Within r2SCAN, interstitial O in amorphous In-Ga-Zn oxide (In:Ga:Zn = 1:4:1) (at a site where it rests at charge 0 as a peroxide ion, with O bonded to In at 2.17 Å, In at 2.23 Å, and O bonded to Ga at 1.93 Å, Ga at 2.02 Å) (remark: a learned potential made the glass; not checked against measurements, and a related check on crystals missed; the RPA puts such levels lower in energy; one site in one model) is found to have an Ec − ε(0/2-) of 0.90 eV.
Within r2SCAN, a V_O with two trapped H atoms in a-InGaZnO4 quenched at 270 K/ps (averaged across sites) (remark: a learned potential made the glass; not checked against measurements; the RPA puts such levels lower in energy) is found to have an Ec − ε(2+/0) of -0.69 eV and a CTL (+2/0) depth from the CBM, including any downhill hop at each charge of -0.63 eV.
Within HISS, one N atom replacing one O atom in amorphous Ga-Zn oxide (Ga:Zn atomic ratio 5:1) (at an O site with original Ga–O bond lengths of 1.82, 1.84 and 1.95 Å) (remark: a learned potential made the glass; not checked against measurements, and a related check on crystals missed; a single hole may be bound too weakly; one site in one model; may include the glass's own relaxation) is found to have an Ec − ε(0/-) of 1.54 eV and an acceptor ionization energy (0/-) of 2.76 eV.
Within HSE06 (relaxed in HSE06), one F atom replacing one O atom in amorphous In-Zn oxide (In:Zn atomic ratio 1:3) (4-fold O site, pre-defect Zn–O distances 1.92/1.96/1.99/2.02 Å) (remark: a learned potential made the glass; not checked against measurements; one site in one model; includes a lasting rearrangement of the glass) is found to have an Ec − ε(+/-) of -1.33 eV.
Within DD-PBE0, H at an interstitial site in amorphous In-Ga oxide (In:Ga = 1:2 at. ratio) (averaged across sites) (remark: a learned potential made the glass; not checked against measurements; some of its traps are shallow in r2SCAN, and may ionise in a larger cell) is found to have an Ec − ε(+/-) of -0.13 eV and a CTL (+1/-1) depth from the CBM, including any downhill hop at each charge of -0.13 eV.
Within r2SCAN, O at an interstitial site in amorphous In-Ga oxide (In:Ga = 2:1 at. ratio) (averaged across sites) (remark: a learned potential made the glass; not checked against measurements, and a related check on crystals missed; the RPA puts such levels lower in energy) is found to have an Ec − ε(0/2-) of 0.63 eV.
one N atom replacing one O atom in amorphous In-Zn oxide (In:Zn atomic ratio 5:1) (at an O site with original In–O bond lengths of 2.04, 2.07 and 2.11 Å) was studied in HSE06 (remark: a learned potential made the glass; not checked against measurements, and a related check on crystals missed; the RPA puts such levels lower in energy; one site in one model), where its Ec − ε(+/-) equals -0.11 eV.
Within DD-PBE0, self-trapped holes (a peroxide at charge +2) in amorphous In-Ga oxide (In:Ga = 1:1) (on atoms within a few Å of an O site at the top of the valence band, originally bonded to In at 2.00 Å, In at 2.04 Å) (remark: a learned potential made the glass; not checked against measurements, and a related check on crystals missed; a single hole may be bound too weakly; one site in one model; includes a lasting rearrangement of the glass) is found to have an Ec − ε(2+/+) of 1.67 eV and an ε(2+/+) − Ev of 1.78 eV.
Within r2SCAN, interstitial H in amorphous In-Zn oxide (In:Zn = 1:1) (mean over sites) (remark: a learned potential made the glass; not checked against measurements; the RPA puts such levels lower in energy; some of its traps are shallow in r2SCAN, and may ionise in a larger cell) is found to have an Ec − ε(+/-) of -1.11 eV, a CTL (+1/-1) depth from the CBM, including any downhill hop at each charge of -1.11 eV and a (+1/-1) CTL below the CBM (hydridic H only at charge -1) of -1.33 eV.
an O2_i molecule in a-In-Ga-Zn-O at an In:Ga:Zn atomic ratio of 1:3:2 (adjacent to a void, where the charge 0 state is a triplet O2 molecule with no metal bound to either O) was studied in HSE06 (remark: a learned potential made the glass; not checked against measurements, and a related check on crystals missed; one site in one model), where its Ec − ε(0/2-) equals 0.98 eV, its Ec − ε(0/-) equals 1.08 eV and its Ec − ε(-/2-) equals 0.88 eV.
Within HSE06 (relaxed in HSE06), N on O's site in amorphous In-Ga-Zn oxide (In:Ga:Zn = 1:1:4) (mean over sites) (remark: a learned potential made the glass; not checked against measurements, and a related check on crystals missed; the RPA puts such levels lower in energy) is found to have an Ec − ε(+/-) of 0.83 eV.
Within HSE06 (relaxed in HSE06), O at an interstitial site in amorphous In-Ga oxide (In:Ga = 1:5 at. ratio) (at a site where it rests at charge 0 as a peroxide ion, with O bonded to Ga at 1.96 Å, Ga at 1.98 Å, and O bonded to In at 2.06 Å, In at 2.26 Å) (remark: a learned potential made the glass; not checked against measurements, and a related check on crystals missed; one site in one model) is found to have an Ec − ε(0/-) of 1.00 eV, an Ec − ε(-/2-) of 1.84 eV, an ε(0/2-) − Ev of 1.66 eV, an acceptor ionization energy (0/-) of 2.08 eV and an ε(-/2-) − Ev of 1.24 eV.
Within HSE06 (relaxed in HSE06), an O vacancy holding one H in amorphous In-Ga-Zn oxide (In:Ga:Zn = 3:1:2) (mean over sites) (remark: a learned potential made the glass; not checked against measurements; the RPA puts such levels lower in energy; leaves out sites that trap nothing, so probably too deep for the whole film; some of its traps are shallow in r2SCAN, and may ionise in a larger cell) is found to have an Ec − ε(+/-) of -0.92 eV.
Within r2SCAN, fluorine substituting for oxygen in amorphous indium gallium zinc oxide (In:Ga:Zn = 2:3:1) (on a host O site, original nearest neighbours Ga (1.87 Å), Ga (1.93 Å) and In (2.18 Å)) (remark: a learned potential made the glass; not checked against measurements; one site in one model; in a larger cell the conduction band may take its electrons) is found to have an Ec − ε(+/-) of -1.46 eV.
Within r2SCAN, vacant O site in amorphous In–Ga–Zn oxide (In:Ga:Zn = 2:1:3) (model 3 (162 atoms/cell)) (remark: a learned potential made the glass; not checked against measurements; the RPA puts such levels lower in energy; corrected for the glass's own relaxation) is found to have an Ec − E(+2/0), lowest-energy site for each charge state of -0.76 eV.
interstitial oxygen in amorphous In2O3 (at a site where it rests at charge 0 as a peroxide ion, with O bonded to In at 2.20 Å, In at 2.49 Å, In at 2.58 Å, In at 2.65 Å, and O bonded to In at 2.21 Å, In at 2.27 Å, In at 2.31 Å) was studied in DD-PBE0 (remark: a learned potential made the glass; not checked against measurements, and a related check on crystals missed; a single hole may be bound too weakly; one site in one model), where its Ec − ε(0/-) equals -0.16 eV, its Ec − ε(-/2-) equals 0.79 eV, its acceptor ionization energy (0/-) equals 2.70 eV and its ε(-/2-) − Ev equals 1.74 eV.
a peroxide O-O bond arising from self-trapping of holes (net charge +2) in amorphous In-Ga-Zn-O with [In]:[Ga]:[Zn] = 1:3:6 (average for sites at the top of the valence band) was studied in HSE06 (remark: a learned potential made the glass; not checked against measurements, and a related check on crystals missed), where its Ec − ε(2+/0) equals 1.99 eV and its ε(2+/0) − Ev equals 0.64 eV.
nitrogen substituting for oxygen in amorphous indium gallium zinc oxide (In:Ga:Zn = 1:2:1) (on a host O site, original nearest neighbours Ga (1.82 Å), Ga (1.90 Å) and In (2.20 Å)) was studied in HSE06 (remark: a learned potential made the glass; not checked against measurements, and a related check on crystals missed; the RPA puts such levels lower in energy; one site in one model), where its Ec − ε(+/-) equals 1.02 eV.
Within HISS, interstitial oxygen in amorphous indium gallium zinc oxide (In:Ga:Zn = 10:1:1) (site geometry at q = 0: peroxide, O(1)–In 2.12 Å, O(1)–Ga 2.15 Å, O(2)–In 2.17, 2.18 Å) (remark: a learned potential made the glass; not checked against measurements, and a related check on crystals missed; one site in one model) is found to have an Ec − ε(0/2-) of 1.07 eV and an ε(0/2-) − Ev of 1.84 eV.
nitrogen substituting for oxygen in amorphous indium gallium zinc oxide (In:Ga:Zn = 3:1:1) (on a host O site, original nearest neighbours Zn (1.91 Å), Zn (1.94 Å) and In (2.10 Å)) was studied in r2SCAN (remark: a learned potential made the glass; not checked against measurements, and a related check on crystals missed; a single hole may be bound too weakly; one site in one model; may include the glass's own relaxation; includes a lasting rearrangement of the glass), where its donor ionization energy (+/0) equals 0.90 eV and its ε(+/0) − Ev equals 0.24 eV.
Within HSE06, interstitial oxygen in amorphous indium gallium zinc oxide (In:Ga:Zn = 5:1:6) (at a site where it rests at charge 0 as a peroxide ion, with O bonded to In at 2.17 Å, Zn at 2.21 Å, In at 2.55 Å, and O bonded to In at 2.13 Å, In at 2.38 Å, In at 2.41 Å) (remark: a learned potential made the glass; not checked against measurements, and a related check on crystals missed; the RPA puts such levels lower in energy; one site in one model) is found to have an Ec − ε(0/2-) of 0.50 eV.
the O2 interstitial in amorphous Ga-Zn oxide with a cation ratio of Ga:Zn = 2:1 (adjacent to a void, where the charge 0 state is a triplet O2 molecule with no metal bound to either O) was studied in r2SCAN (remark: a learned potential made the glass; not checked against measurements, and a related check on crystals missed; one site in one model), where its Ec − ε(0/2-) equals 0.41 eV, its Ec − ε(0/-) equals 0.29 eV and its Ec − ε(-/2-) equals 0.53 eV.
nitrogen substituting for oxygen in amorphous indium gallium zinc oxide (In:Ga:Zn = 2:1:2) (4-fold O site, pre-defect distances 1.93/1.93 Å to Zn and 2.16/2.22 Å to In) was studied in HISS (remark: a learned potential made the glass; not checked against measurements, and a related check on crystals missed; one site in one model), where its Ec − ε(+/-) equals 1.50 eV and its ε(+/-) − Ev equals 1.73 eV.
one N atom replacing one O atom in amorphous In-Zn oxide (In:Zn atomic ratio 1:5) (on a fourfold-coordinated O site with Zn (1.90, 1.91, 1.92 Å) and In (2.30 Å) neighbors in the pristine host) was studied in HSE06 (remark: a learned potential made the glass; not checked against measurements, and a related check on crystals missed; the RPA puts such levels lower in energy; one site in one model; may include the glass's own relaxation), where its Ec − ε(+/-) equals 0.87 eV.